Computed values

| formula | case | functional | remark | result |
|---|---|---|---|---|
| non-crystalline In–Ga–Zn oxide with [In]:[Ga]:[Zn] = 2:3:1 | O atom (bonded to 3 Ga; 3.38 Å from the defect) at interstitial H (charge -1; as a hydroxyl; nearest metals Ga at 2.4 Å, Ga at 2.5 Å, In at 2.6 Å, Ga at 2.7 Å and In at 2.9 Å) | DFT (r2SCAN) | such values missed their lab check; a learned potential made the glass; it may ionize in a larger cell; metals trap two of the electrons, and in HSE06 such forms are almost never as stable as charge +1 | ¹⁷O quadrupolar coupling constant C_Q 5.77 MHz; EFG asymmetry parameter η 0.26 |
| uncovered (111) face of copper | surface Cu atom (bonded to 9 Cu, and to C of the adsorbate; level with the adsorbate-free surface's top heavy atom; one of 5 alike) beside the adsorbed product of the step CCTBA → CO* + C11H10Co2O5* (CCTBA dissociates at its Co-C bond), adsorption density 1.14 nm⁻² | RPBE ΔSCF on r²SCAN+rVV10 geometries | its lab check passed, but had no case like this; the product may have lower forms | Cu 2p3/2 binding energy (referenced to the Fermi level, calibrated to one measured line) 933.06 eV; copper 2p3/2 core-electron binding energy shift (ΔCEBE) from the same level in the substrate 0.25 eV |
| In2O3 (Ia-3) doped with phosphorus to 9.5×10²⁰ cm⁻³ (3.12% of the indium sites) | dopants: neutral and periodic, site neighbors: 6 O, lattice: undoped r2SCAN, site symmetry: 2, SOC: off | LAK on r²SCAN geometries | not checked against measurements | band velocity at the Fermi surface normalized to the undoped band's (corrected for the dopant array's band folding) 0.98; spectral weight of the band crossing EF after unfolding 88 %; contribution of phosphorus orbitals to the band on the Fermi surface (FS) 0.5 %; fraction of the band on the replaced host atom prior to doping, at the Fermi surface 1.7 % |
| non-crystalline In–Ga–Zn oxide with [In]:[Ga]:[Zn] = 2:1:2 | In atom (with a share of the trapped electrons; neighbours O at 2.08, 2.10 and 2.12 Å; nearest metal Zn at 2.56 Å; 5.11 Å from the defect) at interstitial H (charge -1; as a hydroxyl; nearest metals Zn at 2.6 Å, Zn at 2.7 Å, In at 2.7 Å, Ga at 3.0 Å and Zn at 3.2 Å) | r²SCAN ΔSCF | not checked against measurements; a learned potential made the glass; it may ionize in a larger cell; metals trap two of the electrons, and in HSE06 such forms are almost never as stable as charge +1; includes a lasting rearrangement of the glass; without the cell's charged background, about 0.2 eV higher per unit of positive charge | XPS chemical shift ΔEb of the In 3d level relative to its mean in the defect-free film -0.64 eV |
| O vacancy with Mg in place of Hf beside it near the interface of monoclinic HfO2(001) on amorphous SiO2 | 0.2 Å from interface 1, on the monoclinic HfO2 side | hybrid DFT (HSE06) | one site in one model; shallow levels aren't counted; the defect moves or rebonds away from this site; a nearby site is lower; a lower state of another sort isn't counted | most stable charge state for EF at the valence band maximum of monoclinic HfO2 2 e; stable charge with the Fermi level at the CBM of monoclinic HfO2 -2 e |
| amorphous Ga-Zn oxide (Ga:Zn = 5:1) | Ga atom (bonded to 5 O; 3.39 Å from the defect) at an O vacancy with two H 2.7 and 4.2 Å away (charge +2; as one H on metal and a hydroxyl; the missing O was bonded to 3 Ga; the metals nearest to the vacant site are Ga at 2.0 Å, Ga at 2.1 Å, Ga at 2.4 Å, Ga at 2.8 Å and Ga at 3.4 Å) | LAK on r²SCAN geometries | such values missed their lab check; a learned potential made the glass | ⁷¹Ga C_Q -13.9 MHz |
| AlI2 adsorbed on Al/Cu-terminated θ-CuAl2 (101) slab | - | rev-vdW-DF2 | - | net Bader charge of the adsorbate 0.04 e; adsorbate-induced work function change, one adsorbate per 1.41 nm² 0.24 eV; highest-frequency harmonic mode of the adsorbate 369 cm⁻¹ |
| bare Pt(111) | reaction OMe* → O* + CH3* (ligand's decomposition on a metal; following MeOH → OMe* + H), 1.07 nm² cell | rev-vdW-DF2//r²SCAN+rVV10 | not checked against measurements; its electronic state is in doubt | activation energy barrier (Ea) 1.37 eV; activation energy of the reverse reaction 1.42 eV |